Calculated properties

| Compound | Symmetry | System | Theory | Remark | Result |
|---|---|---|---|---|---|
| α-cristobalite SiO₂ (101) with silanol number α_OH = 4.9 nm⁻² (single silanols) | - | O atom (in Cl3H2Hf2O3; bonded to 2 Hf) of the adsorbed product of the step Hf-O-H* + HfCl4 → Hf-O-HfCl3* + HCl (earlier: HfCl4 binds at O-H and loses Cl as HCl, then H2O replaces the grafted group's Cl with OH, releasing HCl (three times)), coverage = 0.61/nm2 | HSE06 ΔSCF on r²SCAN+rVV10 geometries | its lab check passed, but had no case like this; the product may have lower forms | core-level O 1s binding energy (from the vacuum level of the adsorbate-free surface, calibrated to one measured line) 536.42 eV; core-level O 1s binding-energy shift (relative to the substrate's own line) -1.53 eV |
| amorphous InGaZnO₄ with a low mass density of 5.24 g cm⁻³ | - | O atom (neighbours Ga at 1.92 Å (which has 4 O), Zn at 1.98 Å (4 O), Zn at 2.04 Å (4 O), In at 2.24 Å (4 O); 3.11 Å from the defect) at an O vacancy (charge +1; the missing O was bonded to 1 In, 1 Ga and 1 Zn; nearest metals In at 2.3 Å, Zn at 2.6 Å, Zn at 2.8 Å, Ga at 2.9 Å and In at 3.1 Å) | LAK on r²SCAN geometries | not checked against measurements; a learned potential made the glass; it may ionize in a larger cell; this form is never the stable one in HSE06 | isotropic ¹⁷O hyperfine coupling -124 MHz; principal ¹⁷O hyperfine value (smallest in size) -115 MHz; principal ¹⁷O hyperfine value (middle in size) -116 MHz; principal ¹⁷O hyperfine value (largest in size) -143 MHz |
| monoclinic HfO2 | P21/c | Ru on Hf's site, charge -1, spin 1/2, about C1 symmetry, nucleus: Ru with 6 O at 1.99 to 2.23 Å, part of the defect and with the most spin | PBEsol on HSE06 geometries | transition-metal guests' couplings missed their lab check; the orbital term is left out, and may be large | isotropic ¹⁰¹Ru hyperfine coupling a 44.7 MHz; axial ¹⁰¹Ru hyperfine coupling b (A∥ = a + 2b) -31.6 MHz |
| β-Si3N4 | P63/m | Au on Si's site, charge 0, spin 1/2, about C1 symmetry, nucleus: N with 2 Si at 1.73 to 1.74 Å and 1 Au at 2.05 Å, 3.05 Å from the atom with the most spin | r²SCAN on HSE06 geometries | the ground state is unsure; the sign means little, as η is near 1 | quadrupole coupling eQVzz/h of ¹⁴N 4.45 MHz |
| gas-phase reaction [CaMe2]2 → 2 CaMe2 | - | - | a collision-limit estimate on ωB97M-V//PBE0-D3(BJ) | not checked against measurements | log10 of an upper bound on the high-pressure rate constant in s⁻¹ (200 °C) -4.2; log10 of an upper bound on the high-pressure rate constant in s⁻¹ (300 °C) -0.2; log10 of an upper bound on the high-pressure rate constant in s⁻¹ (400 °C) 2.6 |
| Ru | - | - | r²SCAN (VASP) | not checked against measurements | Fermi surface area summed over both spins 66.0 Å⁻²; mean Fermi velocity 7.57 ×10⁵ m/s; density of states at the Fermi level 0.769 states/(eV atom) |
| monoclinic ZrO₂ | - | hydrogen in an interstitial position next to a carbon-for-oxygen substitution, charge +1, on the O site with 3 Zr at 2.05 to 2.16 Å, atom: O with 1 C at 1.50 Å and 3 Zr at 2.18 to 2.23 Å, 1.5 Å from the defect | r²SCAN | - | Bader charge of O (ground state) -1.20 e; change in the Bader charge of O (from the perfect crystal) 0.10 e |
| Ge₄Se₃S | P1̄ | boron-for-selenium substitution, chemically ordered alloy, 2i site, 3 Ge neighbors, mean bond length 2.56 Å | DD-RSH-CAM | this charge state isn't settled | distance from the B atom to its nearest neighbour, Se (charge +3) 2.01 Å; displacement of the B atom from the lattice site (charge +3) 3.16 Å; distance from the B atom to its nearest neighbour, Se (charge +1) 2.09 Å; displacement of the B atom from the lattice site (charge +1) 1.28 Å; distance from the B atom to its nearest neighbour, Ge (charge -1) 2.08 Å; displacement of the B atom from the lattice site (charge -1) 0.29 Å |
| interstitial H in a stack of monoclinic HfO2(010) between Mo(110) electrodes | - | 10.2 Å from the electrode's outer plane at interface 1, in the monoclinic HfO2, 9.4×10¹³ per cm² | HSE | one site in one model; only one void was searched; not checked against measurements | formation energy at the electrode's Fermi level (against H2 molecules) 1.30 eV |
| an adlayer of OH on Mo(110) | - | 1.12 nm² cell | RPBE//rev-vdW-DF2 | at best metastable in rev-vdW-DF2 | mean formation energy per adsorbate (15.2 per nm², against H2O(g) and H2(g)) -0.50 eV |
| wurtzite-type AlN with calcium substituted on 8.33% and zirconium on 8.33% of the cation sites | - | σ = 0, single SQS configuration, Al₄₀Ca₄Zr₄N₄₈ | LDA | - | static permittivity perpendicular to c (at fixed strain) 9.38; static permittivity along c (at fixed strain) 11.83 |
| silicon (111) surface with one Si–H bond per top-layer atom | - | reaction Si-H* + MgCp2 → Si-Mg(C5H5)* + CpH (ligand exchange on a hydrogen-ended surface), cell area 1.15 nm² | r²SCAN+rVV10 | its k-points omit Γ, so the gap may be too wide | highest occupied level of the slab (before the step, relative to vacuum) -5.05 eV; lowest unoccupied level of the slab (before the step, relative to vacuum) -3.62 eV; highest occupied level of the slab (after the step, with any gaseous product gone, relative to vacuum) -4.73 eV |